Calculated properties

unsupported (010) nanosheet comprising 6 cationic layers of antipolar Pbca-ZrO₂, hkl for a 10.1 × 5.3 × 5.1 Å cell, ε_biax = +3%, bare | r²SCAN+rVV10 (remark: not checked against measurements; it may have no barrier to the lower form; only metastable) | mean cation–O bond length for 2-coordinate O at the surface: 1.97 angstrom | average Bader charge of surface O_2c: -1.22 e | mean cation–O bond length for 3-coordinate O at the surface: 2.12 angstrom | average Bader charge of surface O_3c: -1.35 e | mean cation–O bond length for 4-coordinate O at the surface: 2.22 angstrom | average Bader charge of surface O_4c: -1.38 e
isolated slab with 8 metal-atom layers built from bulk P21/c HfO₂ in the (001) orientation, no adsorbates | r²SCAN+rVV10 (remark: not checked against measurements) | mean cation–O bond length for 2-coordinate O at the surface: 2.03 angstrom | average Bader charge of surface O_2c: -1.28 e | mean cation–O bond length for 3-coordinate O at the surface: 2.04 angstrom | average Bader charge of surface O_3c: -1.27 e | mean cation–O bond length for 4-coordinate O at the surface: 2.23 angstrom | average Bader charge of surface O_4c: -1.37 e
unsupported 8-cation-layer (101) slab cleaved from ferroelectric o-Hf₀.₅Zr₀.₅O₂ (Pca21), [001] polar axis, Hf and Zr on alternating atomic planes, adsorption of 1 H₂O per face plus transfer of 1 H⁺ from the positive to the negative face in each 37 Å² cell | r²SCAN+rVV10 (remark: not checked against measurements) | average bond length of 2-fold coordinated O at the positive polar surface: 2.02 angstrom | mean QTAIM charge of O with 2 nearest-neighbour cations at the polarisation's positive face: -1.28 e | average bond length of 3-fold coordinated O at the positive polar surface: 2.17 angstrom | mean QTAIM charge of O with 3 nearest-neighbour cations at the polarisation's positive face: -1.33 e | average cation–OH bond length for 2-fold coordinated OH on the positive polar surface: 2.22 angstrom | avg. Bader partial charge of OH (bound to 2 cations, positive polar surface): -0.70 e